r²SCAN+rVV10 predicts that Sb(0001) on Al2O3(0001) (corundum structure) (remark: this method failed a lab check: a work of adhesion's change between two substrates) has an ideal work of separation of 0.43 J m-2 and a metal–substrate work of adhesion W_a (not exceeding 2σ_metal) of 0.43 J m-2.
r²SCAN+rVV10 predicts that P6_3/mmc tungsten disulfide (0001)/R-3m boron suboxide (0001) has an ideal work of separation of 0.40 J m-2, a closest atomic contact across the interface of 2.43 Å and an interface dipole potential step ΔV of -0.05 eV.
r²SCAN+rVV10 gives Pnma SRO (010)/P4/nmm lanthanum oxyfluoride (001) (remark: this method failed a lab check: work of separation) an ideal work of separation of 2.04 J m-2.
r²SCAN+rVV10 predicts that F-43m SiGe (110)/P2_1/c lanthanum disilicate (011) has an ideal work of separation of 0.78 J m-2, a closest atomic contact across the interface of 1.70 Å and an interface dipole potential step ΔV of 2.28 eV.
r²SCAN+rVV10 predicts that P-3m1 titanium ditelluride (0001)/Ia-3 scandium oxide (110) (remark: this method failed a lab check: work of separation) has an ideal work of separation of 0.42 J m-2.
r²SCAN+rVV10 predicts that a film of titanium aluminide (101) on Mg-ended cubic perovskite-type potassium magnesium fluoride (001) (remark: this method failed a lab check: a work of adhesion's change between two substrates) has an ideal work of separation of 0.60 J m-2, a metal–substrate work of adhesion W_a (not exceeding 2σ_metal) of 0.60 J m-2 and a contact angle of 135 °.
r²SCAN+rVV10 gives Pb(111) on MoB(110) (α-MoB structure) an ideal work of separation of 1.64 J m-2, a metal–substrate work of adhesion W_a (not exceeding 2σ_metal) of 0.93 J m-2, a contact angle of 0 ° and an interlayer distance at the interface of 2.17 Å.
r²SCAN+rVV10 gives Fm-3m Ir(100) on I4/mmm Mn3Ga(001) an ideal work of separation of 6.58 J m-2, a closest atomic contact across the interface of 2.65 Å and a ΔΦ (Ir relative to Mn3Ga) of 1.44 eV.